Simulation summary

triclinic Cu3FeNi2Pd [P1] by HSE06 hybrid DFT (remark: doubtful: it includes the strain energy of another functional's geometry) => mixing energy relative to PdCu4Ni2 and PdFe4Ni2 in the P-1 structure -69.19 meV atom⁻¹